| formula | symmetry | system | functional | remark | principal ²⁷Al hyperfine value (smallest in size) [MHz] | principal ²⁷Al hyperfine value (middle in size) [MHz] | principal ²⁷Al hyperfine value (largest in size) [MHz] |
|---|---|---|---|---|---|---|---|
| theta-Al2O3 | C2/m | Mg on Al's site next to interstitial H, charge +1, spin 1/2, on the Al site with 6 O at a mean 1.93 Å, about C1 symmetry, nucleus: Al with 4 O at 1.73 to 1.83 Å, 1.83 Å from the atom with the most spin | HSE06 | HSE06, which gave the structure, may spread the hole too far; the isotropic part lacks core polarization | -19.5 | -23.3 | -23.5 |